With r2SCAN+rVV10, we obtain for C2/m β-Ga<sub>2</sub>O<sub>3</sub> as a free-standing (010) film of 10 cation layers (Miller indices refer to a 12.2 × 3.0 × 5.8 Å cell, 3 O per 69 Å² cell on each surface replaced by 2 F each) (remark: not checked against measurements) an average bond length of 3-fold coordinated surface O of 1.92 Å and a mean Bader charge q<sub>B</sub> of μ_3-O at the surface of -1.28 e. With HSE06+rVV10 on r2SCAN+rVV10 geometries, we obtain for one Sb atom on a free-standing octahedral (1T) SnS<sub>2</sub> monolayer missing one S atom from its upper face (remark: not checked against measurements) a penetration barrier from above, relative to the landing site of 2.27 eV and an activation energy for passing through the sheet from below, starting from the landing site of 1.49 eV.